First-principles data

trigonal Hg2STe (#156), (11-20) face, slab thickness = 6.6 Å by DFT-PBE → E_vac − E_CBM 4.16 eV
β-Sn, (110) face, slab thickness = 12.4 Å by DFT-PBEsol (remark: doubtful: the k-mesh, or the interpolation on it, may be too coarse) → density of states within about 0.2 eV of the Fermi energy 0.571 states/eV per atom